Q: What does DFT (PBEsol) give for Rb (#229)?
A: The bulk elastic modulus is 3 GPa.
When Rb (Im-3m) is measured, the bulk modulus is 2.61 GPa (isothermal, diamond anvil cell XRD).